We ran r2SCAN on an In atom (neighbours O at 2.07, 2.11, 2.21 and 2.24 Å; H at 1.75 Å; nearest metal Zn at 3.25 Å; 1.75 Å from the defect) at an O vacancy holding two H (charge 0; as two H on metals; the missing O was bonded to 4 In; nearest metals In at 2.1 Å, In at 2.3 Å, In at 2.4 Å, In at 2.8 Å and Zn at 3.7 Å) in amorphous InZnO_x (In/Zn = 2/1) (remark: not checked against measurements; a learned potential made the glass; with the core hole its sign may differ) and found that its In 1s binding energy shift in the initial-state approximation, relative to the In mean in the pristine film is 0.13 eV and its In 1s BE shift (initial state only, same atom, defective minus pristine) is 0.14 eV.

We ran r2SCAN+rVV10 on H2O2 adsorbed on bare Al(111) (coverage 0.91 per nm², reacted: split into OH2 (on Al) and O (on Al), 1 O-O and 1 O-H bonds opened and 1 O-H bond formed) and found that its Δφ upon adsorption is -0.74 eV.

We ran r2SCAN on an O atom (bonded to 2 Ga and 1 Zn; to 2 In and 2 Ga without the defect; 1.59 Å from the defect) at interstitial H (charge -1; as a hydroxyl; nearest metals In at 2.6 Å, In at 2.6 Å, In at 2.6 Å, Ga at 2.7 Å and Zn at 2.9 Å) in amorphous oxide with a metal composition of In:Ga:Zn = 5:1:6 (remark: such values missed their lab check; a learned potential made the glass; it may ionize in a larger cell; metals trap two of the electrons, and in HSE06 such forms are almost never as stable as charge +1; includes a lasting rearrangement of the glass) and found that its NQCC C_Q for ¹⁷O is -3.30 MHz and its electric field gradient asymmetry parameter is 0.69.

We ran HSE06 ΔSCF on r2SCAN+rVV10 geometries on a surface O atom (bonded to 2 Al, and to Al of the adsorbate; accepting an H bond from O; 0.1 Å above the adsorbate-free surface's top heavy atom) beside the adsorbed product of the step O-AlEt2* + H2O2 → O-AlEt(OEt)* + H2O (earlier: AlEt3 monomer binds at O-H and loses Et as C2H6) on hydroxylated α-Al2O3(0001) (15.3 bridging OH/nm²) (adsorption density 0.73 nm⁻²) (remark: its lab check passed, but had no case like this; the product may have lower forms) and found that its O 1s core ionization energy (relative to the vacuum level of the surface with no adsorbate, calibrated using one experimental peak) is 533.97 eV and its O 1s binding energy shift relative to the substrate peak is -0.19 eV.

When subsurface interstitial O under the Si-terminated PtSi(011) surface (axes b < a < c, the most weakly bound atom of an adsorbed layer of 5.1 O atoms/nm² (4 per cell), with the others left on the surface, most stable site 2.37 to 4.73 Å deep) is calculated with rev-vdW-DF2 (remark: the layer reconstructs the surface, and other reconstructions may be lower; a host atom moved far off its site), the maximal host-lattice displacement u_max produced jointly by all O atoms in the cell is 1.55 Å and the total host strain energy E_strain from all O atoms in the cell is 4.10 eV.

We ran r2SCAN+rVV10 on the removal of one surface atom as Mo(g) on clean Mo(211) surface after uptake of 16.5 N atoms/nm² (cell area 0.97 nm²) (remark: not checked against measurements; a rebuilt layer, which a real surface needn't reach; an upper bound; its electronic state is in doubt; r2SCAN+rVV10's magnetism here may be an artefact) and found that its minimum removal energy over the sites sampled, any ligands coming from the surface is 6.62 eV.

When gaseous TiCl3(dmp) (name: trichloro(3-dimethylaminopropyl)titanium) is calculated with binary-encounter-Bethe (BEB) theory on Hartree-Fock orbitals with an ωB97M-V threshold (remark: not checked against measurements), the total ionization cross section at an incident electron energy of 70 eV is 26.6 Å², the total ionization cross section at an incident electron energy of 100 eV is 26.0 Å², the total ionization cross section at an incident electron energy of 200 eV is 20.7 Å², the total ionization cross section at an incident electron energy of 500 eV is 12.1 Å² and the total ionization cross section at an incident electron energy of 1000 eV is 7.35 Å².

When atomic N adsorbed on diamond(111), with one H on each top C atom (coverage 1.14 per nm²) is calculated with rev-vdW-DF2//r2SCAN+rVV10 (remark: not checked against measurements; at best metastable, as a reacted form is lower in r2SCAN+rVV10), the adsorption energy E_ads (negative = exothermic) is -0.12 eV and the ΔE_ads relative to ½ N2(g) is 5.04 eV.

When the reaction O-AlEt2* + OH → O-AlEt(OH)* + Et (ligand's substitution by a radical; following O-H* + AlEt3 → O-AlEt2* + C2H6; the grafted Al is bonded to one O and one OH of the surface) on α-cristobalite SiO2(101) with 4.9 Q3 silanols (single Si-OH) per nm² (surface supercell of 1.63 nm²) is calculated with r2SCAN+rVV10, the r(Al-O), bond formed, in the product geometry is 1.76 Å.

When the [11-2]-oriented open step edge on the (111) face of nickel disilicide (NiSi2) (CaF2 structure, single-trilayer step on unreconstructed (375) vicinal, complete Si/Ni/Si terraces of width 9.5 Å, minimum-energy PBEsol edge termination at the center of the chemical potential window, 5-coordinate Si as its least coordinated site, 1 additional Si per edge repeat compared with bulk plus terraces) is calculated with PBEsol, the reduction in step energy per period due to relaxation is 362 meV, the total coordination deficit per step period relative to the terraces (r_cut = 2.80 Å) is 4, the unit cell length along the step edge is 6.60 Å and the height of the surface step is 3.11 Å.

When Ge:MgZnO2 (Pmc2₁) at [Ge] = 6.6×10²⁰ cm⁻³, i.e. 3.12% of the Mg sites (chemically ordered alloy, periodic neutral impurities, r2SCAN lattice of the undoped host, spin-orbit coupling neglected) is calculated with r2SCAN (remark: not checked against measurements; other states lie between the host-like edges), the theoretical Eg(doped) − Eg(undoped), taken between host-like band edges is 0.246 eV.

We ran r2SCAN on HSE06 geometries on the point defect S_N in wurtzite aluminum nitride (charge 0, spin 1/2, about Cs symmetry, nucleus: N with 4 Al at 1.86 to 1.90 Å, 1.88 Å from the atom with the most spin, mean of 2 alike) and found that its e²Qq/h (¹⁴N) is -0.47 MHz and its atomic spin population (Voronoi partitioning) is 0.058 electrons.